DFT results

compound; system; method; remark; ¹⁷O quadrupolar coupling constant C_Q [MHz]; quadrupolar asymmetry
a-InGaZnO4; "O atom (bonded to 1 In, 2 Ga and 1 Zn; 2.52 Å from the defect) at interstitial H (charge -1; as H on metal; nearest metals Ga at 1.8 Å, In at 2.0 Å, Zn at 2.3 Å, Ga at 2.9 Å and In at 3.2 Å)"; r²SCAN; "such values missed their lab check; a learned potential made the glass; usually not the lowest form at this charge; includes a lasting rearrangement of the glass; the sign means little, as η is near 1"; -1.21; 0.93